First-principles data

formula	symmetry	system	functional	result
Ba6PbCo2W3O18	P-3m1	-	r²SCAN	O₂ evolution overvoltage 0.83 V; Gibbs free energy change for converting adsorbed OH to adsorbed O 1.11 eV; Gibbs free energy of OH adsorption 0.08 eV; unsigned offset of the step free energy ΔG(OH → O) from 1.6 eV 0.49 eV
Cr2MoO6	P42/mnm	face: (1 0 0)	r²SCAN+U	O₂ evolution overvoltage 0.46 V; Gibbs free energy change for converting adsorbed OH to adsorbed O 1.63 eV; Gibbs free energy of OH adsorption 0.20 eV